Calculated properties

| crystal | symmetry | system | functional | result |
|---|---|---|---|---|
| zinc blende CdS | F-43m | - | PBEsol | relative energy vs. the P63mc polymorph 0.53 meV/atom |
| PbZnSnSe4 | I-4 | +2% uniaxial deformation along [001] | r²SCAN | cell length a 5.654 Å; c-axis length 13.93 Å; ρ_calc 5.275 g/cc; average nearest-neighbor distance 2.565 Å; smallest first-neighbour distance of zinc 2.487 Å; distance from zinc to the furthest atom in its first coordination sphere 2.487 Å |
| As4P3Cl3 | Pc | (001) in-plane biaxial strain of +2.25% | PBE+D3(BJ) | effective mass of electrons 0.53 m₀ |
| NbSiC2 | P3m1 | (0001) in-plane biaxial strain of -2.4% | PBE | cell length a 3.141 Å; c-axis length 11.19 Å; ρ_calc 5.040 g/cc; average nearest-neighbor distance 1.956 Å; smallest first-neighbour distance of carbon 1.900 Å; distance from carbon to the furthest atom in its first coordination sphere 2.078 Å |
| SnS2 | - | sheet | r²SCAN | calculated energy gap 1.98 eV |
| ordered AuCl0.5I0.5 | R-3m | - | RPBE | electronic density of states near the Fermi level (within about 0.2 eV) 0.318 states/eV per atom; mean carrier speed at the Fermi energy 3.636 10⁵ m/s |
| Ce2BiO2 | I4/mmm | (100) in-plane biaxial strain of +1.5% | PBE | magnetic moment per atom 0.40 μ_B/atom |
| InGaZnO4 | R3m | -2.4% uniaxial deformation along [0001] | PBEsol | avg. transverse strain εT 0.827 % |